HAsO2 (Pc) by r2SCAN+D4 → formation energy -1.2 eV/atom
Au8PbSi (P-42m) by r2SCAN meta-GGA → magnetic moment 0.0 μB/atom
Mg7Sr2LiP2 (P4/nmm), wavelength: 532, thickness: 10 by DFT (PBEsol) → least plasma energy over polarisations 0.53 eV, ratio of the second-greatest to the greatest of the three principal plasma energies 1, reflectance at 532 nm 65 %, plasmonic quality −ε1/ε2 at 532 nm 1.09, lightness L* 86, redness a* 2
Te2SO7 (Pmn21) by r2SCAN+rVV10 → magnetic moment 0.0 μB/atom
InMoS2 (P-6m2) by DFT (PBEsol) → density 5.82 g/cm³, states at Fermi level 0.40 per eV per atom
RbGeBr3 (Pmc21) by r2SCAN+rVV10 → magnetic moment 0.0 μB/atom
Ga2BaSe4 (Cccm) by r2SCAN+rVV10 → static dielectric constant 9
CdTaS2 (P63/mmc) by r2SCAN+rVV10 → volume 20 Å³/atom
Pt2SrP (P6222) by r2SCAN, from the optical spectrum → plasma energy of the free electrons 2.59 eV
SbI2F6 (Fmmm) by optB86b-vdW → density 4.32 g/cm³, energy above competing phases 95 meV/atom, states at Fermi level 0.43 per eV per atom
In3Li (P63/mmc) by r2SCAN meta-GGA → share of sunlight that a flat surface absorbs 14 %, plasmonic quality −ε1/ε2 at 300 nm 3.17, reflectance at 300 nm 83 %, transmittance of daylight through a film 10 nm thick 17 %
SnCuHoCl6 (R3) by r2SCAN meta-GGA → largest coupling of a longitudinal thickness vibration 19.9 %, largest longitudinal piezoelectric strain coefficient 45.3 pC/N, largest longitudinal piezoelectric stress coefficient 0.79 C/m², largest transverse coefficient e31,f of a clamped film 0.28 C/m², largest longitudinal piezoelectric voltage coefficient 304.1 mV m/N, largest harvesting figure e31,f²/ε 0.6 GPa
RhBiS (P213) by HSE06 hybrid DFT → theoretical least direct gap 1.32 eV
YbMgS2 (R-3m) by r2SCAN meta-GGA → formation energy -2.0 eV/atom
Rb2NiCl6 (Fm-3m) by r2SCAN+rVV10 → volume 25 Å³/atom
Al4As2O9 (Pbam), gap: G0W0 by the Bethe-Salpeter equation (on r2SCAN's bands) → binding energy of the lowest singlet exciton by the Bethe-Salpeter equation 0.808 eV, height of the first bright exciton above the lowest singlet 211 meV, separation of the lowest singlet from the first that isn't dark 211 meV, total oscillator strength of the first bright exciton 1.72 per nm³, best-polarised oscillator strength of the first bright exciton 5.2 per nm³, height of the lowest singlet exciton above the lowest triplet 963.3 meV